DFT results

GW (G0W0@r²SCAN) predicts that trigonal BaVAsO₆ (P312) has a computed VBM–CBM gap of 3.19 eV.
optB88-vdW predicts that orthorhombic W₂Cr₃Mo (Amm2) has a computed VBM–CBM gap of 0.00 eV.
HSE06 hybrid DFT gives tetragonal Sc₂N (I4₁/amd) a computed VBM–CBM gap of 0.00 eV.
SCAN+rVV10 predicts that monoclinic Ti₂MoS₅Se (Cm) (on the lattice of W2MoS5Se) has a computed VBM–CBM gap of 0.00 eV.
HSE06 hybrid DFT gives trigonal TiCrSi₃C₅ (P3m1) a computed VBM–CBM gap of 0.87 eV.
PBEsol+SOC predicts that tetragonal CaCrMnP₂ (I4̄m2) has a computed VBM–CBM gap of 0.00 eV.
HSE06+D3 predicts that monoclinic Se₂Te (C2) has a computed VBM–CBM gap of 1.61 eV.
HSE06 hybrid DFT predicts that beta-Al₂TiO₅ (Cmcm) (+2% uniaxial strain along [001], other dimensions held) has a computed VBM–CBM gap of 4.77 eV.
HSE06 hybrid DFT gives hexagonal ZnTi₅ (P6̄m2) a computed VBM–CBM gap of 0.00 eV.
revTPSS predicts that tetragonal RuIn₃ (P4₂/mnm) has a computed VBM–CBM gap of 0.17 eV.
HSE06 hybrid DFT gives trigonal Hf₆CNO (P312) (-3% uniaxial strain along [1-100]) a computed VBM–CBM gap of 0.00 eV.
HSE06 hybrid DFT predicts that trigonal TiSnO (P3m1) has a computed VBM–CBM gap of 0.00 eV.